Calculated properties

PBEsol run on BaInP in P3m1 finished: Debye temperature from elastic wave velocities = 218.7 K
PBEsol run on HfTiMnAu in P4mm, #99 finished: Debye temperature from elastic wave velocities = 254.3 K
PBEsol run on C3Ge2Si in Imm2, #44 finished: Debye temperature from elastic wave velocities = 769.2 K
SevenNet-0 (machine-learned potential) run on BaBi2S2O4 in C2, #5 finished: Debye temperature from elastic wave velocities = 220.7 K
PBEsol run on TaPt2Ag in I4/mmm, #139 finished: Debye temperature from elastic wave velocities = 306.7 K
SevenNet-l3i5 (machine-learned potential) run on ordered ScP0.8As0.2 in Immm, #71 finished: Debye temperature from elastic wave velocities = 382.2 K
PBEsol run on VRuNi in P-6m2, #187 finished: Debye temperature from elastic wave velocities = 439.7 K
PBEsol run on CdInAlSe4 in I-4 finished: Debye temperature from elastic wave velocities = 201.0 K
PBEsol run on TlGaCl6 in R-3 finished: Debye temperature from elastic wave velocities = 226.4 K
SOGGA run on Li2BeZnSb2 in P-4m2, #115 finished: Debye temperature from elastic wave velocities = 317.3 K
PBEsol run on HfZrCu in I4mm finished: Debye temperature from elastic wave velocities = 296.1 K
MACE-MPA-0 (machine-learned potential) run on K2Cd2OSe2 in C2/m, #12 finished: Debye temperature from elastic wave velocities = 183.9 K
PBEsol run on Y3HfN4 in Cmmm finished: Debye temperature from elastic wave velocities = 602.8 K
PBEsol run on HfTiMnNi in P4mm, #99 finished: Debye temperature from elastic wave velocities = 335.9 K
PBEsol run on ordered Sc0.5In0.25Ga0.25N in P2/m, #10 finished: Debye temperature from elastic wave velocities = 610.5 K
HSEsol run on LiAgAl2S4 in I-4, #82 finished: Debye temperature from elastic wave velocities = 341.3 K
MACE-MPA-0 (machine-learned potential) run on Zn2Hf2S5O in P1, #1 finished: Debye temperature from elastic wave velocities = 281.6 K
PBEsol run on Zr3GaN in Cmcm, #63 finished: Debye temperature from elastic wave velocities = 467.1 K
r2SCAN run on SrCa2Sb2 in P-3m1, #164 finished: Debye temperature from elastic wave velocities = 222.3 K
HISS run on YSc3In2N6 in P3m1, #156 finished: Debye temperature from elastic wave velocities = 683.1 K
PET-OMat-S (machine-learned potential) run on CdAlGaSe3Te in P1, #1 finished: Debye temperature from elastic wave velocities = 207.6 K
PET-MAD-S 1.6 (machine-learned potential) run on CsRbCaCl2Br2 in I4mm, #107 finished: Debye temperature from elastic wave velocities = 165.5 K
PBEsol run on Y3TaS7 in Cmcm finished: Debye temperature from elastic wave velocities = 318.4 K
PBEsol run on Mg3AlGaS6 in R3m, #160 finished: Debye temperature from elastic wave velocities = 290.4 K
PBEsol run on SrMoO4 (strontium molybdate) in Cmcm, #63 finished: Debye temperature from elastic wave velocities = 271.6 K [experiment: SrMoO4 (scheelite, I41/a): Debye temperature 252 K (from elastic constants)]
PBEsol run on Sc2RhSn in P4/mmm, #123 finished: Debye temperature from elastic wave velocities = 275.5 K
PBEsol run on RhNiZn2 in P4/mmm, #123 finished: Debye temperature from elastic wave velocities = 407.6 K
PBEsol run on Pt2CuIn in I4/mmm, #139 finished: Debye temperature from elastic wave velocities = 271.2 K
PBEsol run on CdZn5S5Se in P3m1, #156 finished: Debye temperature from elastic wave velocities = 308.3 K
HSE06 run on BaIn2Sb in P4mm, #99 finished: Debye temperature from elastic wave velocities = 169.2 K
PBEsol run on SrPb4Se5 in Immm finished: Debye temperature from elastic wave velocities = 208.7 K
PBEsol run on Nb5Cr in Cmmm, #65 finished: Debye temperature from elastic wave velocities = 259.1 K